Simulation summary

[PBEsol] HfZr (space group P-6m2): average volume per atom = 22.1 A^3/atom
[GFN1-xTB (tight binding)] In3AlN4 (space group R3m), biaxial ε_∥ = +0.8%, (0001) plane: strain energy = 0.905 meV atom⁻¹, average in-plane normal stress (+ tensile, − compressive) = 1.107 GPa
[PBEsol] WMoO6 (space group P4cc), under uniaxial strain of +1.5% in the [001] direction: average volume per atom = 13.6 A^3/atom
[PBEsol] Al2PAs (space group R3m), biaxial ε_∥ = -1%, (0001) plane: lattice parameter a = 3.904 angstrom, lattice parameter c = 19.42 angstrom, density ρ = 3.107 g/cm³, mean nearest-neighbor separation = 2.385 angstrom, minimum first-shell distance around Al = 2.369 angstrom, largest Al–ligand distance in the first coordination shell = 2.454 angstrom
[PBE] Sn5Si6 (space group C2/c), external pressure of 4 GPa: electronic density of states near the Fermi level (within about 0.4 eV) = 0.455 states/eV per atom
[WC] Ta3VO10 (space group Pm), at 6 GPa: reciprocal of the direction-averaged inverse hole effective mass = 2.122 m₀
[PET-OMat-S (machine-learned potential)] HfVS4, free-standing 2D crystal: E_f = -1.15 eV atom⁻¹
[PBEsol+SOC] GaAlTe2, free-standing 2D crystal, ε_biax = -0.8% in plane (remark: doubtful): IP = 5.13 eV